Computed values

At the r2SCAN+D3(BJ) level, In2Sb2SeSTe4 (space group Cm) (remark: doubtful: the gap is so narrow that the bands may be inverted) shows a mean electron mass of 0.24 m_e. At the TASK level, Cd$_2$GeSiP$_4$ (space group #82) (remark: doubtful) shows a mean electron mass of 0.28 m_e. According to r2SCAN, Rb2CaMgAs2 (space group P-4m2) has a mean electron mass of 0.19 m_e. At the r2SCAN level, FrMnBr3 (space group P63/mmc) (remark: not the ground state) shows a mean electron mass of 1.51 m_e. According to PBEsol, TlRbHgTe (space group F-43m) has a mean electron mass of 0.42 m_e. According to LDA, NaCu$_2$PSe$_2$S$_2$ (space group #42) has a mean electron mass of 0.19 m_e. At the rVV10 level, LaH2I (space group P-3m1) shows a mean electron mass of 1.04 m_e. At the GLLB-SC level, SrCaMgAsBi (space group Cmc21) shows a mean electron mass of 0.15 m_e. According to r2SCAN, Cs$_3$KBeBi$_2$ (space group #160) has a mean electron mass of 0.27 m_e. According to MS-B86bl, MgCdO2 (space group Pmmn) has a mean electron mass of 0.23 m_e. According to LDA, MgCd$_2$ZnSe$_4$ (space group #160) has a mean electron mass of 0.08 m_e. At the PBEsol level, Mg$_4$GeSe$_3$S$_2$ (space group #8) (remark: doubtful) shows a mean electron mass of 0.14 m_e. At the PBEsol+U+D4 level, CaCu2SiSe4 (space group I-42m) (remark: doubtful) shows a mean electron mass of 0.17 m_e. At the HSE06 level, Pb$_2$Cd$_2$SSe$_3$ (space group #6) (remark: doubtful) shows a mean electron mass of 0.21 m_e. At the r2SCAN+D3(BJ) level, MgCaZn$_3$Te$_5$ (space group #44) shows a mean electron mass of 0.17 m_e. According to r2SCAN+rVV10, Ba$_2$HFCl$_2$ (space group #115) has a mean electron mass of 0.57 m_e. At the r2SCAN level, KNa2BiO4 (space group I-42m) shows a mean electron mass of 0.57 m_e. According to r2SCAN, Pb$_4$SSe$_2$Te (space group #99) has a mean electron mass of 0.67 m_e. According to PBEsol, Rb$_2$TaSBr$_5$ (space group #107) (remark: doubtful) has a mean electron mass of 1.08 m_e. At the LMBJ level, Cs$_3$RbAu$_2$HCl (space group #6) (remark: doubtful) shows a mean electron mass of 0.72 m_e. According to r2SCAN+D3(BJ), PtN$_2$O$_2$ (space group #166) has a mean electron mass of 2.76 m_e. According to rVV10, MnPd$_2$O$_6$ (space group #162) has a mean electron mass of 0.69 m_e. According to r2SCAN, HgZn$_3$SeTe$_2$S (space group #6) has a mean electron mass of 0.09 m_e. According to vdW-DF2, AlB4N5 (space group I-4) has a mean electron mass of 0.43 m_e. At the PBEsol level, InGa$_5$P$_3$As$_3$ (space group #156) (remark: doubtful: the gap is so narrow that the bands may be inverted) shows a mean electron mass of 0.05 m_e. According to r2SCAN, B$_2$Al$_3$P$_2$As$_3$ (space group #160) has a mean electron mass of 0.27 m_e. According to r2SCAN, Ag$_2$CdSiSeTe$_3$ (space group #8) has a mean electron mass of 0.10 m_e. At the r2SCAN+D3(BJ) level, BaTaNbO$_6$ (space group #8) shows a mean electron mass of 1.32 m_e. According to PBEsol, Al$_3$PAsSb (space group #156) has a mean electron mass of 0.33 m_e. At the r2SCAN level, Ag$_2$CaSrCl$_6$ (space group #146) shows a mean electron mass of 0.43 m_e. At the LDA level, Ca$_2$OTe (space group #129) shows a mean electron mass of 0.32 m_e. According to r2SCAN, CuGa$_2$AsSeS (space group #20) has a mean electron mass of 0.07 m_e.